1. Ti2Ag4Ni2B (space group I4/mmm): r2SCAN heat of formation 0.27 eV/atom
2. Ba3Au2Cu2As4 (space group P-3m1): LDA (remark: doubtful: it includes the strain energy of another functional's geometry) heat of formation -0.64 eV/atom
3. BeCu2Br3Cl (space group Cm): BEEF-vdW heat of formation -0.78 eV/atom
4. Sc2InN3 (space group P2/m): PET-OMAD-S (machine-learned potential) heat of formation -1.30 eV/atom
5. Cu2Au (space group Cmcm): LDA heat of formation -0.03 eV/atom
6. Mo2SSe2Te (space group P3m1): HSE06 (remark: doubtful: it includes the strain energy of another functional's geometry) heat of formation -0.38 eV/atom
7. LaHSe2 (space group P2_1/m): PBEsol heat of formation -1.25 eV/atom
8. ZrIrAgIn (space group F-43m): PBEsol heat of formation -0.37 eV/atom
9. GaAl4N5 (space group I-4): PET-MAD-S 1.6 (machine-learned potential) heat of formation -1.45 eV/atom
10. HfVAl6 (space group P4/mmm): PBEsol heat of formation -0.33 eV/atom
11. Zr2Mo2C3Si (space group Imm2): r2SCAN heat of formation -0.15 eV/atom
12. HfCu3S4 (space group P-43m): optB88-vdW (remark: doubtful: it includes the strain energy of another functional's geometry) heat of formation -0.74 eV/atom
13. Sc4TiVPd6 (space group C2/m): LDA (remark: doubtful: it includes the strain energy of another functional's geometry) heat of formation -0.67 eV/atom
14. Cd2ZnS3 (space group Cmc21): PET-OMat-S (machine-learned potential) heat of formation -0.69 eV/atom
15. AuCu2VSe4 (space group P-42m): PBEsol heat of formation -0.39 eV/atom
16. SrCaNCl (space group R-3m): LDA heat of formation -2.03 eV/atom
17. MgZn2In2O6 (space group R3m): SevenNet-l3i5 (machine-learned potential) heat of formation -1.66 eV/atom
18. Au3PtGa4 (space group P4/mmm): PET-OMat-S (machine-learned potential) heat of formation -0.17 eV/atom
19. La2YCl3 (space group C2/m): SevenNet-l3i5 (machine-learned potential) (remark: doubtful: it includes the strain energy of another functional's geometry) heat of formation -1.48 eV/atom
20. RbAgTe (space group P4/nmm): LDA heat of formation -0.63 eV/atom
21. ZrIrCu (space group Cmcm): r2SCAN heat of formation -0.65 eV/atom
22. Na2Li4AcScP4 (space group C2/m): PET-OMat-S (machine-learned potential) heat of formation -0.83 eV/atom
23. ZnCo3Ge2 (space group P6/mmm): r2SCAN heat of formation -0.04 eV/atom
24. Sn2S3Te (space group C2/m): optB88-vdW (remark: doubtful: it includes the strain energy of another functional's geometry) heat of formation -0.31 eV/atom